Simulation summary

When the neutral N vacancy in Ta2NbV3N6 [P-6, hexagonal] (relative to the pure elements, supercell of 36 atoms) is calculated with r2SCAN+SOC (remark: doubtful: it includes the strain energy of another functional's geometry), the formation energy is 3.59 eV.
We ran r2SCAN+D4 on a neutral Au-on-In antisite in SrAu4ZnIn [I-4m2, tetragonal] (relative to the pure elements, supercell of 28 atoms) and found that its formation energy is 0.25 eV.
When a neutral In-on-P antisite in InBPAs [Pmm2, orthorhombic] (relative to the pure elements, supercell of 32 atoms) is calculated with r²SCAN, the formation energy is 1.30 eV.
When the neutral Pd vacancy (site 2 of 4) in Y3Pd8Cu [Cm, monoclinic] (relative to the pure elements, supercell of 36 atoms) is calculated with r²SCAN, the formation energy is 1.62 eV.
We ran r²SCAN on a neutral Rh-on-Pd antisite in Sc4Rh2PdZn [R-3m, rhombohedral] (relative to the pure elements, supercell of 32 atoms) and found that its formation energy is -0.35 eV.
We ran r²SCAN on a neutral Sc-on-Y antisite in YScRhPt [P4mm] (32-atom cell, from the pure elements) and found that its formation energy is -0.11 eV.
When the neutral Ni interstitial in EuGe2-type BaSi2 (Si-rich case, periodic cell with 54 atoms) is calculated with AM05 (remark: doubtful: it includes the strain energy of another functional's geometry), the formation energy is 0.75 eV.
When a neutral Ta-on-vanadium antisite in TaVAl [Imma, orthorhombic] (relative to the pure elements, supercell of 36 atoms) is calculated with PBEsol, the formation energy is 0.45 eV.
We ran PBEsol on the neutral As vacancy (next to 2 B) in In2B2PAs3 [Cm, monoclinic] (relative to the pure elements, supercell of 32 atoms) and found that its formation energy is 0.65 eV.
When a neutral Co-on-Cr antisite in CoCrFeO4 [Imma, orthorhombic] (relative to the pure elements, supercell of 28 atoms) is calculated with r²SCAN (remark: not the ground state), the formation energy is 3.12 eV.
When the neutral F interstitial in Li4Mg2SiGe [Cmm2, orthorhombic] (relative to the pure elements, supercell of 32 atoms) is calculated with PBEsol, the formation energy is -3.60 eV.
When a neutral Te-on-Br antisite in SbTeBr [C2/m] (36-atom cell, from the pure elements) is calculated with HSE06+D3(BJ) (remark: doubtful: it includes the strain energy of another functional's geometry), the formation energy is 1.51 eV.
When a neutral As-on-Sb antisite (site 2 of 2) in Ga7As5Sb2 [P1, triclinic] (relative to the pure elements, supercell of 28 atoms) is calculated with r²SCAN, the formation energy is -0.53 eV.
We ran PBEsol on the neutral Cu vacancy in PdNiCu [I4mm, tetragonal] (relative to the pure elements, supercell of 27 atoms) and found that its formation energy is 1.63 eV.
We ran PBEsol on the neutral S vacancy (4-fold site) in Fe3S8 [R-3, rhombohedral] (S-rich case, periodic cell with 33 atoms) and found that its formation energy is 3.71 eV.
We ran SevenNet-0 (machine-learned potential) on the neutral Pb vacancy (next to 4 S and 2 Se) in Pb3Sn2SSe4 [I4/mmm, tetragonal] (relative to the pure elements, supercell of 30 atoms) and found that its formation energy is 1.11 eV.
When the neutral Sr vacancy in SrAuF4 [I4/mcm, tetragonal] (relative to the pure elements, supercell of 24 atoms) is calculated with r²SCAN (remark: doubtful), the formation energy is 8.70 eV.
When a neutral Zn vacancy (8-fold site) in BaMg6Zn4 [P-6m2] (33-atom cell, from the pure elements) is calculated with r²SCAN, the formation energy is 1.16 eV.
We ran r2SCAN+SOC on a neutral Y-on-Bi antisite in Y4BiAs2Se [P2/m] (32-atom cell, from the pure elements) (remark: doubtful: it includes the strain energy of another functional's geometry) and found that its formation energy is 6.38 eV.
We ran HSE06 on a neutral Hf-on-Co antisite (9-fold site) in HfCoAl [P31m, trigonal] (relative to the pure elements, supercell of 27 atoms) (remark: doubtful: it includes the strain energy of another functional's geometry) and found that its formation energy is 2.78 eV.
When the neutral Y vacancy (site 1 of 2) in SrY2Te4 [P2/m, monoclinic] (relative to the pure elements, supercell of 28 atoms) is calculated with MACE-MPA-0 (machine-learned potential), the formation energy is 5.54 eV.
When the neutral Zr vacancy in ZrTi3C3N [R3m, rhombohedral] (relative to the pure elements, supercell of 32 atoms) is calculated with PET-OMat-S (machine-learned potential), the formation energy is 6.13 eV.
We ran r²SCAN on the neutral O vacancy (3-fold site) in BiVO4 [Pnna, orthorhombic] (relative to the pure elements, supercell of 48 atoms) and found that its formation energy is 3.77 eV.
When a neutral Mo vacancy (site 1 of 6) in TiNbMo14 [Cmmm] (32-atom cell, from the pure elements) is calculated with vdW-DF3-opt2 (remark: doubtful: it includes the strain energy of another functional's geometry), the formation energy is 3.76 eV.